DFT results

polar orthorhombic (Pca21) HfO2 with In on 6.25% of the cation sites and compensating vacancies on 1.56% of the O sites, film orientation (001), biaxial strain 0%, alloy model: one Hf30In2O63 SQS, domain state: single, tensor axes: 1 = long axis, 3 = P direction from the fluorite reference / r2SCAN+rVV10 (remark: not checked against measurements) / piezoelectric coefficient e33 -1.19 C/m2 / piezoelectric coefficient e31 -1.38 C/m2 / piezoelectric coefficient e32 -1.23 C/m2 / piezoelectric coefficient e15 -0.14 C/m2 / piezoelectric coefficient e24 0.60 C/m2
wurtzite-type Al0.75Sc0.25N doped with titanium on 8.33% of the cation sites and carbon on 8.33% of the anion sites, no applied stress, one SQS realization with cell contents Al32Sc12Ti4C4N44, uniformly poled (one domain) / HSE06 (remark: not checked against measurements) / piezoelectric coefficient e33 2.61 C/m2 / piezoelectric coefficient e31 -0.69 C/m2 / piezoelectric coefficient e15 -0.19 C/m2 / e31,f -2.27 C/m2
wurtzite-phase Al0.67Sc0.33N in which phosphorus occupies 4.17% of the anion positions, no applied stress, one SQS realization with cell contents Al32Sc16P2N46, uniformly poled (one domain) / PBEsol (remark: not checked against measurements) / piezoelectric coefficient e33 2.23 C/m2 / piezoelectric coefficient e31 -0.65 C/m2 / piezoelectric coefficient e15 -0.26 C/m2 / e31,f -1.90 C/m2
wurtzite AlN with B on 16.7% of the cation sites, with the dopants confined to every second basal plane, stress-free, Al40B8N48 cell, single domain / HSE06 (remark: not checked against measurements) / piezoelectric coefficient e33 1.59 C/m2 / piezoelectric coefficient e31 -0.46 C/m2 / piezoelectric coefficient e15 -0.24 C/m2 / e31,f -0.92 C/m2